First-principles data

amorphous Al2O3 with 7.2 OH/nm², full inhibitor layer of hexafluoroacetylacetone (enol) (bound by Hhfac + OH* → C5HO2F6* + H2O), supercell area 1.11 nm², surface density 2.7 molecules per nm²
functional: optB88-vdW//r²SCAN+rVV10
remark: r2SCAN+rVV10 missed its lab check on layers' densities and losses; one patch of a glass that a learned potential made; the slab has a lower form
mean per-molecule reaction energy (ΔE): -0.75 eV
reaction energy of re-inserting the least stable molecule into the layer: -0.08 eV

clean Mo(110) surface, full inhibitor layer of FC6H4NH2 (bound by FC6H4NH2 → C6H5NF* + ½ H2), supercell area 1.54 nm², surface density 2.6 molecules per nm²
functional: rev-vdW-DF2//r²SCAN+rVV10
remark: r2SCAN+rVV10 missed its lab check on layers' densities and losses; the full layer is bonded otherwise than a lone molecule
mean per-molecule reaction energy (ΔE): -2.48 eV
reaction energy of re-inserting the least stable molecule into the layer: -1.78 eV